{"formula": "yttrium-doped GaN, hexagonal BN-like polymorph with planarity enforced, 50% cation-site doping", "case": "no applied stress, one SQS realization with cell contents Ga24Y24N48", "xc": "r2SCAN+rVV10", "mean qB(Ga) [e]": 1.58, "mean qB(Y) [e]": 1.98, "mean qB(N) [e]": -1.78}
{"formula": "Ga-doped, O-deficient tetragonal Hf0.5Zr0.5O2 (P42/nmc) with Ga on 6.25% of cation sites and compensating vacancies on 1.56% of O sites", "case": "epitaxially strained to the (001) plane of the polar phase at -1% biaxial strain, in its own lowest-energy orientation, single Hf15Zr15Ga2O63 SQS", "xc": "r2SCAN+rVV10", "mean qB(Ga) [e]": 1.99, "mean qB(Hf) [e]": 2.73, "mean qB(Zr) [e]": 2.69, "mean qB(O) [e]": -1.35}
{"formula": "La-doped wurtzite GaN with La on 33.3% of cation sites", "case": "no applied stress, one SQS realization with cell contents Ga32La16N48", "xc": "r2SCAN+rVV10", "mean qB(Ga) [e]": 1.59, "mean qB(La) [e]": 1.82, "mean qB(N) [e]": -1.67}
{"formula": "zinc blende GaN with Sr on 8.33% of the cation sites and Sn on 8.33% of the cation sites", "case": "stress-free, one quasi-random Ga40Sr4Sn4N48 cell", "xc": "r2SCAN+rVV10", "mean qB(Ga) [e]": 1.63, "mean qB(Sn) [e]": 1.99, "mean qB(Sr) [e]": 1.44, "mean qB(N) [e]": -1.65}